## Cd3SnTe4 in I-42m
DFT-LDA results
computed smallest direct gap: 1.369 eV

## CdGaSbTe in R3m, +1.5% biaxial strain in the (0001) plane
HSE06 hybrid DFT results
computed smallest direct gap: 0.439 eV
energy relative to the unstrained cell: 4.008 meV/atom
mean in-plane stress, positive in tension: 1.310 GPa